Q: What does r²SCAN give for an extra Na atom in amorphous Sc2O3 (charge +1, mean over cells' lowest sites) (remark: this method missed its lab check; a learned potential made the glass)?
A: The d_min(Na–X), X = any neighbouring atom is 2.15 Å.

Task: estimate the r²SCAN result for Na_Zn at the perfect screw dislocation in zinc monoselenide (space group F-43m) (1/2⟨110⟩ Burgers vector, ⟨110⟩ line direction, most stable core configuration found, defect spacing 16.0 Å along the line).
Answer: shortest bond length of Na at the dislocation core in the -1 charge state 2.73 Å, Löwdin charge on Na at the dislocation core in charge state -1 0.63 e, separation between the most favourable binding site and the centre of the dislocation core in charge state -1 2.4 Å and excess Voronoi volume of its most stable site in the clean dislocation core, for charge state -1 0.1 %